Cd substituting for Zn in ZnTiNb2O8 in P2 (1 in 4) was studied in r²SCAN, where its lattice constant a equals 4.722 Å, its lattice constant b equals 5.713 Å, its lattice constant c equals 4.991 Å, its mean distance from the doped site to its 4 nearest neighbours equals 2.189 Å and its change in volume per atom equals 1.598 %. The (010) surface of AgSbTe2 in C2/m (8.6 Å film) was studied in HSE06 (remark: doubtful: it includes the strain energy of another functional's geometry), where its surface energy equals 0.2 J/m². Sr₄PbS₅ in I4/m was studied in PBEsol, where its hole mass (harmonic mean over directions) equals 0.412 m_e, its shear modulus (Hill average) equals 32.77 GPa, its Young's modulus (Hill average) equals 81.94 GPa, its elastic constant C11 equals 115.6 GPa and its elastic constant C12 equals 29.54 GPa. The (112̄0) face of 2H-YCuO₂ in P6₃/mmc (t_film = 5.3 Å) was studied in HISS (remark: doubtful: it includes the strain energy of another functional's geometry), where its surface energy equals 1.2 J/m². Within r²SCAN, Cd substituting for Ti in C15 TiCo₂ (substitution level 1/8) is found to have a lattice constant a of 6.599 Å, a mean distance from the doped site to its 16 nearest neighbours of 2.800 Å and a change in volume per atom of 0.946 %. Rh substituting for Co in TaCoCuAl in F4̄3m (substitution level 1/8) was studied in r²SCAN, where its lattice constant a equals 5.980 Å, its mean distance from the doped site to its 8 nearest neighbours equals 2.643 Å and its change in volume per atom equals 1.129 %. Within EAM (force field), AgPtCu₁₀ in I4/mmm is found to have a shear modulus (Hill average) of 33.13 GPa, a Young's modulus (Hill average) of 90.06 GPa, a highest zone-centre vibration of the computed cell of 258.0 cm⁻¹, a Poisson's ratio (Hill average) of 0.359, a longitudinal speed of sound in a polycrystal of 3.816 km/s and a transverse speed of sound in a polycrystal of 1.789 km/s. Within PBEsol, Ir substituting for V in D022 VPt3 in I4/mmm (1 in 8) is found to have a substitution energy of 1.8 eV. BaSc₂As₂ in I4/mmm was studied in vdW-DF-cx, where its density of states within about 0.2 eV of the Fermi level equals 1.000 states/eV per atom. Within PBEsol, the (112̄0) face of BaAlSnH in P3m1 (t_film = 6.9 Å) (remark: doubtful) is found to have a work function of 3.9 eV. The (110) surface of Sr2Ca in I4/mmm (11.6 Å film) was studied in r²SCAN, where its surface energy equals 0.4 J/m². Within PBEsol+SOC, CoSeS in P2₁3 is found to have a density of states within about 0.4 eV of the Fermi level of 0.763 states/eV per atom.